Computed values

the reaction RuO(acac)* → RuO* + acac* on Ru(0001), acac: acetylacetonate by r2SCAN+rVV10//rev-vdW-DF2 (remark: this method puts whole depositions too far uphill) => reaction energy E_rxn, non-interacting separate adsorbates 0.16 eV
the reaction CH3C* → CH3* + C* on Mo(321) by rev-vdW-DF2 (remark: not checked against measurements) => reaction energy E_rxn, non-interacting separate adsorbates -0.24 eV
benzotriazole adsorbed on bare C54-TiSi2(001), associative (non-dissociative) adsorption at 0.64 nm⁻² by r2SCAN+rVV10 (remark: the thin slab distorts; the surface is metastable, as it has a lower form) => length of the shortest adsorbate-to-surface N-Ti bond 2.16 Å, length of the shortest adsorbate-to-surface N-Si bond 1.86 Å, largest N-N bond length change, adsorbed minus free molecule 0.152 Å, largest-magnitude change in C-N bond length on adsorption (signed) 0.075 Å, largest C-C bond length change, adsorbed minus free molecule -0.019 Å
free-standing ZrO2 slab (parent phase: polar orthorhombic Pca21, orientation: (001), cation layers: 3), polar along c, each face carrying 2 H2O per 27 Å² cell, with 1 H⁺ fewer on the positive face and 1 more on the negative face by r2SCAN+rVV10 (remark: not checked against measurements; sensitive to the arrangement of H; the k-mesh can miss a band edge) => EA (bulk band edge, positive polar face) 1.76 eV, χ (bulk CBM, P⁻ surface) 1.43 eV
amorphous SiO2 with 4.1 OH per nm², reaction O-H* + SiMe3(NHSiMe3) → O-SiMe2(NHSiMe3)* + CH4 (first ligand exchange), 1.45 nm² cell by HSE06-D3(BJ)//r2SCAN+rVV10 (remark: one patch of a glass that a learned potential made) => theoretical gap between the highest occupied and lowest unoccupied levels of the unreacted thin slab (surface states included) 7.32 eV, position of the slab's highest filled level on the vacuum scale prior to the reaction step -9.09 eV, slab LUMO energy relative to vacuum before the reaction step -1.78 eV, theoretical HOMO–LUMO gap of the thin slab after reaction (including surface states, any gaseous by-product removed) 5.51 eV, slab HOMO energy vs. vacuum after reaction (any gas-phase product removed) -6.94 eV, post-reaction slab LUMO (vs. vacuum, any volatile product removed) -1.43 eV
fcc Ir(111) / Si-terminated fluorite CoSi2(111) junction, lower crystal first, 13:7 ratio of surface cells, max. strain 0.7%, 5° between close-packed directions of adjacent crystals by DFT-PBEsol (remark: the same calculation in r2SCAN missed its lab check; an idealized interface) => work of adhesion between the lower Ir and the upper CoSi2 4.04 J/m^2
gas-phase reaction ZnClBr → ZnBr + Cl by a collision-limit estimate on ωB97M-V//PBE0-D3(BJ) (remark: not checked against measurements) => upper limit of log10 k∞ (k∞ in s⁻¹) at 200 °C -30.4, upper limit of log10 k∞ (k∞ in s⁻¹) at 300 °C -22.2, upper limit of log10 k∞ (k∞ in s⁻¹) at 400 °C -16.4
Ti(CH2)(CH3)* dissociation into Ti(CH3)* and CH2* on the N/Ti-terminated TiN(100) surface by harmonic transition-state theory on rev-vdW-DF2 (remark: this method missed its lab check on barriers) => decadic logarithm of the forward rate coefficient in s⁻¹ at 200 °C -8.1, decadic logarithm of the forward rate coefficient in s⁻¹ at 300 °C -4.5, decadic logarithm of the forward rate coefficient in s⁻¹ at 400 °C -1.9, log10(k_rev/s⁻¹) at 300 °C, per site at unit coverages 12.2
O vacancy in an W(110)–a-SiO2–W(110) sandwich containing 1.8 surplus O atoms per nm², in a-SiO2, 3.8 Å from the outermost atomic plane of the electrode at interface 2, coordinated by 2 Si, 8.8×10¹³ cm⁻² by DFT-r2SCAN (remark: one site in one model; includes a wider rearrangement of the stack; only its sign was checked against measurements) => ΔΦB,n (> 0 when the effective work function increases) -0.01 eV
adsorbate-free Ir (111) facet, surface Ir atom (bonded to 9 Ir, and to Hf of the adsorbate; 0.1 Å above the adsorbate-free surface's top heavy atom) beside the adsorbed product of the step Hf(NMe2)4 → Hf(NMe2)3* + NMe2*, θ = 0.98 nm⁻² by r2SCAN on r2SCAN+rVV10 geometries (remark: the product may have lower forms) => atoms-in-molecules (AIM) charge on Ir in the ground state -0.42 e, QTAIM charge of Ir in the presence of the core hole, including the hole's charge -0.54 e
gaseous SeO2Cl2, name: dichlorodioxoselenium by binary-encounter-Bethe (BEB) theory on Hartree-Fock orbitals with an ωB97M-V threshold (remark: not checked against measurements) => rate coefficient for ionization by electron impact (Maxwell–Boltzmann distribution, k_BT_e = 2 eV) 1e-16 m³/s, rate coefficient for ionization by electron impact (Maxwell–Boltzmann distribution, k_BT_e = 3 eV) 1.2e-15 m³/s, rate coefficient for ionization by electron impact (Maxwell–Boltzmann distribution, k_BT_e = 5 eV) 1e-14 m³/s, rate coefficient for ionization by electron impact (Maxwell–Boltzmann distribution, k_BT_e = 10 eV) 6.3e-14 m³/s
180° domain wall on the (31-40) plane in wurtzite SiC, IDB* wall with one kink per 3.5 unit cells, moving by kink propagation by DFT-r2SCAN (remark: not checked against measurements) => domain wall formation energy per unit area 512.5 mJ/m², barrier to domain-wall propagation by one step, whole wall moving together 281.5 mJ/m², ΔP between the adjacent domains 381.9 μC/cm2
H-transfer step from adsorbed CH2C(CH2)OH to the Ni(111) surface, CH2C(CH2)OH* → CH2C(CH)OH* + H* by harmonic transition-state theory on rev-vdW-DF2 (remark: this method missed its lab check on barriers) => decadic logarithm of the forward rate coefficient in s⁻¹ at 200 °C 8.7, decadic logarithm of the forward rate coefficient in s⁻¹ at 300 °C 9.5, decadic logarithm of the forward rate coefficient in s⁻¹ at 400 °C 10.0, log10(k_rev/s⁻¹) at 300 °C, per site at unit coverages 8.0
ZrSi (space group Cmcm), 0.2 at.% excess Si by RPBE + transition-state theory with r2SCAN vibrations (remark: the same calculation in r2SCAN missed its lab check on diffusion in compounds; a lower path may exist) => Ea of the net-transport (non-tracer) diffusivity of Si along a at 300 °C 3.07 eV, log10 D_Si (cm²/s) at 100 °C, ∥ a, net transport, not tracer -47.5, log10 D_Si (cm²/s) at 300 °C, ∥ a, net transport, not tracer -33.1, log10 D_Si (cm²/s) at 400 °C, ∥ a, net transport, not tracer -29.0
Si dangling bond (backed by two N and one O) with P in place of the Si near the interface of Si4O5N2 on Si(001), 1.9 Å into the a-Si4O5N2 from interface 1 by DFT-HSE06 (remark: one site in one model) => M_tot (spin) for charge state 0 0.00 μ_B, shortest bond length of the P atom, to O, charge state 0 1.614 Å, Q(P) from IAO analysis, charge state 0 1.11 e
the gas-phase ion-pair formation e⁻ + NbF2Cl3 → NbFCl3⁺ + F⁻ + e⁻ by PBE0-D3(BJ)//ωB97X-D3(BJ) (remark: not checked against measurements) => 0 K thermochemical threshold energy 9.28 eV
amorphous In-Ga-Zn-O (In:Ga:Zn = 2:1:1), In atom (bonded to 6 O at 2.13 to 2.34 Å), pristine, quenched model 3 by LAK on r2SCAN geometries (remark: such values missed their lab check, which had only other elements; a learned potential made the glass) => C_Q(¹¹⁵In) 195 MHz
gas-phase dissociative ionization e⁻ + HfCl2(OtBu) → HfCl(OtBu) + Cl⁺ + 2 e⁻ by ωB97M-V//ωB97X-D3(BJ) (remark: not checked against measurements; the spin-orbit correction may lower a closed shell slightly too much) => 0 K thermochemical threshold energy 18.02 eV
pristine tetragonal SrTiO3(001) with TiO2 termination, etch step SF4(g) → F (on 1 Ti) + SF3 (on 1 O and 1 Ti) (SF4 breaking its S-F bond), cell area 1.21 nm² by r2SCAN+rVV10 => difference in zero-point vibrational energy between the product and the separated reactants 0.03 eV
Hf0.5Zr0.5O2:Y,Ge (P21/c monoclinic), Y on 6.25% and Ge on 3.12% of cation sites, compensating vacancies on 1.56% of O sites, zero pressure, one Zr15Hf14Y2GeO63 SQS by DFT-PBEsol (remark: not checked against measurements) => ⟨ε∞⟩ 5.02
amorphous In-Ga-Zn-O (In:Ga:Zn = 2:1:3), Zn atom (with a share of the trapped electrons; neighbours O at 1.94 and 2.10 Å; nearest metal Zn at 2.59 Å; 2.65 Å from the defect) at interstitial H (charge -1; as a hydroxyl; nearest metals Zn at 2.5 Å, Zn at 2.6 Å, In at 2.7 Å, In at 2.9 Å and Zn at 2.9 Å) by LAK on r2SCAN geometries (remark: such values missed their lab check; a learned potential made the glass; it may ionize in a larger cell; metals trap two of the electrons, and in HSE06 such forms are almost never as stable as charge +1) => C_Q(⁶⁷Zn) 32.7 MHz, quadrupole asymmetry parameter η 0.71
H/Si(100)-(2×1) (1 ML, one H per dimer atom), C atom (in C7H7O; bonded to H and 2 C; one of 5 alike) of reacted benzaldehyde (turned into C7H7O (with H from the slab, on Si)), θ = 0.85 nm⁻² by r2SCAN ΔSCF on r2SCAN+rVV10 geometries (remark: its lab check passed, but had no case like this; other products may be lower) => C 1s core-level binding energy (CLBE, from the surface's pre-adsorption vacuum level, aligned to one measured peak) 289.10 eV
beta-ZrF4 (100), reaction Zr* + F* + HNMe2(g) → Zr(NMe2)* + HF(g) at a top Zr atom (originally bonded to 6 F), cell area 1.54 nm² by HSE06-D3(BJ)//r2SCAN+rVV10 (remark: not checked against measurements) => reaction energy of the ligand's uptake 0.56 eV
monoclinic CaPtSi (space group #14), geometry optimized at the r²SCAN level, axis convention b < a < c by r2SCAN + spin-orbit coupling + Boltzmann transport with a constant relaxation time (remark: the same calculation in r2SCAN missed its lab check on Hall coefficients for a constant mean free path; a component's sign depends on the scattering that is assumed) => ordinary Hall effect (OHE) coefficient averaged over orientations at 295 K (weak field, negative for electrons) 7.19 ×10⁻¹⁰ m³/C
β-Ga2O3 (space group C2/m), Zr on Ga's site, on the 4i site with 6 O neighbours at a mean 2.00 Å, with the pure elements as reservoirs by r2SCAN with HSE06 band edges (remark: not checked against measurements) => formation energy (EF = Eg/2) -4.80 eV, q minimizing the formation energy E_f(q) at EF = Eg/2 above the VBM 1 e
amorphous In-Ga-Zn-O (In:Ga:Zn = 3:1:1), O atom (of a hydroxyl; neighbours Zn at 1.97 Å (which has 4 O), In at 2.20 Å (6 O); H at 0.988 Å; 0.99 Å from the defect) at interstitial H (charge +1; as a hydroxyl; nearest metals Zn at 2.4 Å, In at 2.6 Å, Ga at 2.7 Å, In at 3.1 Å and In at 3.1 Å) by r2SCAN with a full core hole (remark: such values missed their lab check; a learned potential made the glass) => chemical shift of the O K absorption edge onset vs. the same atom with the defect absent 0.93 eV, shift of the intensity-weighted mean energy of the O K-edge absorption vs. the same atom with the defect absent 0.82 eV
the reaction Ta(C2H5)Br4* + H* → TaBr4* + C2H6* on Al-terminated Al3Ta(110) by r2SCAN+rVV10//rev-vdW-DF2 (remark: this method puts whole depositions too far uphill) => reaction energy E_rxn, non-interacting separate adsorbates -1.44 eV
one Re atom on a free-standing trigonal-prismatic (1H) WS2 monolayer lacking one S atom in the upper face and the S atom directly beneath it, as adsorbed, periodic sheet model with 79 atoms by HSE06+rVV10 on r2SCAN+rVV10 geometries => highest occupied eigenvalue aligned to the electrostatic vacuum potential on the atom's side -5.78 eV, E_LUMO − E_vac (atom side) -3.98 eV
adsorbate-free Cu (111) facet, C atom (in CO; bonded to O, and to 3 Cu of the surface) of the adsorbed product of the step Mo(CO)6 → Mo(CO)5* + CO*, θ = 1.14 nm⁻² by r2SCAN ΔSCF on r2SCAN+rVV10 geometries (remark: not checked against measurements; the product may have lower forms) => chemical shift ΔEb of the C 1s photoelectron line after adding the work function of the surface without adsorbates, taking C attached to O and Mo in gas-phase Mo hexacarbonyl as zero -2.93 eV, initial-state part of the C 1s shift (relative to C bonded to O and Mo in gaseous hexacarbonylmolybdenum, after adding the adsorbate-free surface's work function) 0.23 eV, final-state (screening) part of the C 1s shift (relative to C bonded to O and Mo in gaseous hexacarbonylmolybdenum, after adding the adsorbate-free surface's work function) -3.16 eV
clean α-Al2O3(0001) surface, etch step (*F)2(*O)3AlF → the surface without it + AlF3(g) (AlF3 leaving; once the site has reacted with 3 HF), cell area 1.37 nm² by rev-vdW-DF2//r2SCAN+rVV10 (remark: not checked against measurements; it's only for a move to another site; the saddle may be that of another motion) => ΔE‡ 3.56 eV
amorphous InGaZnO4 surface bearing 6.9 OH groups per nm², reaction O-GaEt2* + H2O → O-GaEt(OH)* + C2H6 (co-reactant's ligand exchange; following O-H* + GaEt3 → O-GaEt2* + C2H6; the grafted Ga is bonded to two O of the surface), surface supercell of 1.16 nm² by HSE06-D3(BJ)//r2SCAN+rVV10 (remark: not checked against measurements; one patch of a glass that a learned potential made; other bonds change too) => adsorption energy of the reactant before it reacts (negative values mean binding) -0.80 eV
reaction Me-amd* → CH3CNCH3* + CH3N* on Ru/Si-terminated CsCl-type RuSi(110), Me-amd: N,N'-dimethylacetamidinate by optB88-vdW//rev-vdW-DF2 (remark: the same calculation in rev-vdW-DF2 missed its lab check) => forward activation barrier from the adsorbed reactant 1.33 eV